Within GGA-PBEsol, a neutral Co vacancy (next to 10 Co and 2 Ni) in Co₅Ni intermetallic (P-62m) (36-atom cell, Ni-rich growth conditions) is found to have a ΔEf of 2.07 eV. Within MS-B86bl, a neutral F self-interstitial in Cu₂F₂H₃KO₈P₂ (C2/m) (pure-element reservoirs, 36-atom supercell) (remark: doubtful: it includes the strain energy of another functional's geometry) is found to have a ΔEf of 0.01 eV. A neutral In vacancy in InN₂SbTi₄ (P-6m2) (pure-element reservoirs, 32-atom supercell) was studied in r²SCAN, where its ΔEf equals 2.16 eV. A neutral Cu vacancy in ScCu2Si (Cmcm) (32-atom cell, from the pure elements) was studied in HSE (remark: doubtful: it includes the strain energy of another functional's geometry), where its ΔEf equals 1.32 eV. Within r²SCAN, a neutral Zr-on-Sr antisite in Sr2Ag2ZrS5 (C2/m) (30-atom cell, from the pure elements) is found to have a ΔEf of 2.42 eV. A neutral Ge-on-Co antisite defect in palladium platinum cobalt germanide PdPtCo₂Ge₂ (P4mm) (pure-element reservoirs, 24-atom supercell) was studied in GGA-PBEsol, where its ΔEf equals 0.21 eV. Within HSE, a neutral Nb vacancy in niobium iron boride Nb₂FeB₂ (P4/mbm) (pure-element reservoirs, 30-atom supercell) (remark: doubtful: it includes the strain energy of another functional's geometry) is found to have a ΔEf of 5.46 eV. A neutral Ir vacancy in YIrInGa₄ intermetallic (P4/mmm) (pure-element reservoirs, 28-atom supercell) was studied in HSE (remark: doubtful: it includes the strain energy of another functional's geometry), where its ΔEf equals 3.10 eV. A neutral Na-on-Ag antisite defect (site 2 of 2) in Ag₂Br₆NaSb (R3) (pure-element reservoirs, 30-atom supercell) was studied in GGA-PBEsol, where its ΔEf equals -2.54 eV. A neutral Pb vacancy (site 2 of 2) in Pb₆S₂SeTe₃ (C2/m) (pure-element reservoirs, 36-atom supercell) was studied in HSE (remark: doubtful: it includes the strain energy of another functional's geometry), where its ΔEf equals 2.64 eV. A neutral Se vacancy in Hg₃S₂Se₂Zn (Pmm2) (pure-element reservoirs, 32-atom supercell) was studied in HSE (remark: doubtful: it includes the strain energy of another functional's geometry), where its ΔEf equals 1.61 eV. Within SevenNet-l3i5 (machine-learned potential), a neutral O vacancy (next to 1 Ti) in barium titanium oxide BaTiO₃ (Pm) (pure-element reservoirs, 30-atom supercell) (remark: doubtful: the cell, or its vacuum, may be too small for this result) is found to have a ΔEf of 4.90 eV.